Computed values

bare Rh(111) slab, surface Rh atom (bonded to 9 Rh, and to 2 C of the adsorbate; 0.2 Å above the adsorbate-free surface's top heavy atom) beside the adsorbed product of the step Et* → CH2=CH2* + H* (earlier: Et is adsorbed alone), surface coverage 1.01 nm⁻² by r²SCAN on r²SCAN+rVV10 geometries (remark: the product may have lower forms) -> net Bader charge of the rhodium atom in the ground state 0.07 e, Bader charge on core-ionised Rh, counting the hole's positive charge -0.06 e
an extra Rh atom in amorphous La2Si2O7, charge +1, mean over cells by DFT-r2SCAN (remark: a learned potential made the glass) -> Bader atomic charge of Rh at the TS of the hop 0.56 e, transition-state total magnetic moment for migration 0.0 μ_B, nearest-neighbour distance of Rh at the migration saddle point 2.02 Å, distortion energy of the amorphous matrix at the saddle point for migration 2.45 eV
Ta2N (P-31m), Rh migration by the interstitial mechanism by DFT-r2SCAN -> Bader atomic charge of rhodium in the transition-state configuration -1.16 e, transition-state rhodium magnetic moment 0 μ_B, transition-state relaxation volume 17.2 Å^3, nearest rhodium-tantalum distance at the transition state 2.22 Å, nearest rhodium-nitrogen distance at the transition state 2.75 Å
interstitial Rh in phosphosilicate glass, one P to every eight Si, 0 charge state, average over supercells by DFT-r2SCAN (remark: the glass is a bond-switching model) -> Bader charge of rhodium (Rh) at the beginning of the diffusion hop 0.25 e, net spin moment at the initial site of the migration path 1 μ_B, shortest interatomic distance to Rh in the initial state of migration 2.00 Å, network deformation energy of the glass in the initial configuration of the diffusion hop 5.01 eV
Rh2Si (Pnma), Co2Si-type structure, axes b < a < c by DFT-r2SCAN -> QTAIM atomic charge of Rh at the site neighbouring 4 Si and 8 Rh -0.66 e, Si Bader charge in its SiRh_9 coordination unit 1.05 e, QTAIM atomic charge of Rh at the site neighbouring 5 Si and 8 Rh -0.39 e
TiB$_2$ (P6/mmm), diffusion of interstitial rhodium by DFT-r2SCAN -> QTAIM charge of Rh in the ground-state configuration -1.23 e, magnetic moment of Rh in the lowest-energy state 0 μ_B, ground-state relaxation volume 24.5 Å^3, closest Rh-B contact in the lowest-energy structure 1.95 Å, closest Rh-Ti contact in the lowest-energy structure 2.46 Å
WSi$_2$ (I4/mmm), rhodium diffusion via vacancies, substituting for W, as a complex with a vacant W site by DFT-r2SCAN -> QTAIM charge of Rh in the ground-state configuration -0.75 e, magnetic moment of Rh in the lowest-energy state 0 μ_B, ground-state relaxation volume -3.3 Å^3, closest Rh-Si contact in the lowest-energy structure 2.55 Å, closest Rh-W contact in the lowest-energy structure 3.15 Å
amorphous silicon oxycarbide with 9% C and without H, containing one interstitial Rh atom, 0 charge state, average over supercells by DFT-r2SCAN (remark: the glass is a bond-switching model) -> Bader charge of rhodium (Rh) at the beginning of the diffusion hop -0.31 e, net spin moment at the initial site of the migration path 1 μ_B, shortest interatomic distance to Rh in the initial state of migration 2.09 Å, network deformation energy of the glass in the initial configuration of the diffusion hop 3.59 eV